According to PBEsol, the MoSi2-type Cr2Al (100) surface (7.3 Å film) (remark: doubtful) has a surface energy γ of 3.2 J/m^2.

At the LDA level, the (11-20) surface of GaAlPAs (P3m1) (3.9 Å film) (remark: doubtful: it includes the strain energy of another functional's geometry) shows a surface energy γ of 0.7 J/m^2.

At the PBEsol level, the TaNi3 (001) surface (Pmmn) (13.5 Å film) shows a surface energy γ of 2.9 J/m^2.

According to PBE, the (101) surface of CdIn2Se4 (I-42m) (5.2 Å film) (remark: doubtful: it includes the strain energy of another functional's geometry) has a surface energy γ of 0.4 J/m^2.

At the PBE+D3(BJ) level, the Ga2NAs (11-20) surface (P3m1) (5.4 Å film) (remark: doubtful: it includes the strain energy of another functional's geometry) shows a surface energy γ of 0.7 J/m^2.

According to r2SCAN, the S-phase MgCuAl2 (001) surface (10.6 Å film) has a surface energy γ of 1.6 J/m^2.

At the r2SCAN+rVV10 level, the Cu3Ti-type Cu3Sn (100) surface (8.5 Å film) (remark: doubtful: it includes the strain energy of another functional's geometry) shows a surface energy γ of 1.2 J/m^2.

According to MS2, the (010) surface of SnGeSb2Te5 (Cm) (12.4 Å film) (remark: doubtful: it includes the strain energy of another functional's geometry) has a surface energy γ of 0.2 J/m^2.

According to PET-MAD-S 1.6 (machine-learned potential), the (001) surface of orthorhombic PtSi (Pnma) (5.9 Å film) has a surface energy γ of 1.5 J/m^2.

According to PBE, the NiAs-type CrTe (10-10) surface (P6_3/mmc) (7.2 Å film) has a surface energy γ of 0.4 J/m^2.

At the LDA level, the (010) surface of Rb2CaHfSe4 (C2/m) (4.0 Å film) (remark: doubtful: it includes the strain energy of another functional's geometry) shows a surface energy γ of 0.4 J/m^2.

According to LDA, the (110) surface of GeSe2 (I-42d) (10.7 Å film) (remark: doubtful: it includes the strain energy of another functional's geometry) has a surface energy γ of 0.6 J/m^2.

At the PBE level, the TiWC (11-20) surface (P3m1) (6.0 Å film) shows a surface energy γ of 3.3 J/m^2.

According to PBEsol+D3(BJ), the MgO (110) surface (Fm-3m) (9.0 Å film) (remark: doubtful: it includes the strain energy of another functional's geometry) has a surface energy γ of 2.8 J/m^2. In the lab, MgO (Fm-3m) shows a surface energy of 1.2 J/m² (298 K).

According to PBEsol, the TaNbP2 (110) surface (Pmm2) (10.5 Å film) has a surface energy γ of 2.6 J/m^2.

At the WC level, the MoSi3C4 (11-20) surface (P3m1) (6.2 Å film) (remark: doubtful: it includes the strain energy of another functional's geometry) shows a surface energy γ of 2.6 J/m^2.

According to r2SCAN+rVV10, the PtNiAl2 (100) surface (P2_1) (4.7 Å film) (remark: doubtful: it includes the strain energy of another functional's geometry) has a surface energy γ of 1.9 J/m^2.

According to WC, the C3Si5 (11-20) surface (R3m) (4.8 Å film) (remark: doubtful: it includes the strain energy of another functional's geometry) has a surface energy γ of 1.7 J/m^2.

According to PBEsol, the InBiGaAlSb4 (100) surface (I-4) (15.9 Å film) (remark: doubtful: the cell's symmetry or starting geometry may have kept it from a lower structure) has a surface energy γ of 0.3 J/m^2.

At the PET-OMAD-S (machine-learned potential) level, the (100) surface of In2Ga2AlAs5 (Imm2) (4.1 Å film) shows a surface energy γ of 0.5 J/m^2.

At the PBEsol level, the orthorhombic LiMgN (001) surface (5.0 Å film) shows a surface energy γ of 1.9 J/m^2.

According to PET-OMat-S (machine-learned potential), the Pt2Al3 (0001) surface (P-3m1) (10.5 Å film) has a surface energy γ of 1.4 J/m^2.

At the SevenNet-l3i5 (machine-learned potential) level, the Ir2GeSi (100) surface (P2_1) (9.7 Å film) shows a surface energy γ of 1.0 J/m^2.

At the MACE-MPA-0 (machine-learned potential) level, the IrCu (110) surface (P4/mmm) (3.8 Å film) shows a surface energy γ of 1.9 J/m^2.